First-principles data

crystal & symmetry & case & functional & remark & result \\
\hline
UCuP$_2$ & P4/nmm & - & DFT-PBEsol & - & elastic stiffness c13 112.0 GPa; elastic stiffness c33 159.2 GPa; elastic stiffness c44 75.34 GPa; maximum local spin moment 1.644 μB; ν$_H$ 0.296; longitudinal acoustic velocity (polycrystalline average) 4.825 km/s \\
K5AgO2Te & P4/mmm & - & hybrid DFT (HSE06) & - & elastic stiffness c13 15.79 GPa; elastic stiffness c33 47.25 GPa; elastic stiffness c44 7.59 GPa; ν$_H$ 0.301; longitudinal acoustic velocity (polycrystalline average) 3.653 km/s; v$_t$ (polycrystal) 1.949 km/s \\
Lu2C & R-3m & - & hybrid DFT (HSE06) & - & elastic stiffness c13 22.37 GPa; elastic stiffness c33 142.9 GPa; elastic stiffness c44 28.86 GPa; ν$_H$ 0.236; longitudinal acoustic velocity (polycrystalline average) 3.909 km/s; v$_t$ (polycrystal) 2.298 km/s \\
LaHfPO$_6$ & P312 & - & DFT-PBEsol & - & elastic stiffness c13 101.3 GPa; elastic stiffness c33 194.0 GPa; elastic stiffness c44 59.31 GPa; ν$_H$ 0.327; longitudinal acoustic velocity (polycrystalline average) 6.144 km/s; v$_t$ (polycrystal) 3.114 km/s \\
V$_2$NbCo$_3$ & P4/mmm & - & DFT-PBEsol & - & elastic stiffness c13 210.3 GPa; elastic stiffness c33 310.4 GPa; elastic stiffness c44 101.1 GPa; maximum local spin moment 1.185 μB; ν$_H$ 0.357; longitudinal acoustic velocity (polycrystalline average) 6.172 km/s \\
MgNa$_2$SnTe$_4$ & I-4 & - & hybrid DFT (HSE06) & doubtful: it relaxed to a cell whose proportions differ from the given one's by over 8% & elastic stiffness c13 18.77 GPa; elastic stiffness c33 18.27 GPa; elastic stiffness c44 10.26 GPa; ν$_H$ 0.363; longitudinal acoustic velocity (polycrystalline average) 2.715 km/s; v$_t$ (polycrystal) 1.258 km/s \\
Lu$_3$Co$_2$Zn & P4/mmm & using the Y$_3$Co$_2$Zn cell parameters & DFT-PBEsol & - & elastic stiffness c13 37.17 GPa; elastic stiffness c33 111.9 GPa; elastic stiffness c44 39.43 GPa; maximum local spin moment 0.597 μB; ν$_H$ 0.233; longitudinal acoustic velocity (polycrystalline average) 3.451 km/s \\
Li$_2$MgCdP$_2$ & P-4m2 & - & DFT (r2SCAN) & - & elastic stiffness c13 29.99 GPa; elastic stiffness c33 112.8 GPa; elastic stiffness c44 43.65 GPa; ν$_H$ 0.203; longitudinal acoustic velocity (polycrystalline average) 6.011 km/s; v$_t$ (polycrystal) 3.671 km/s \\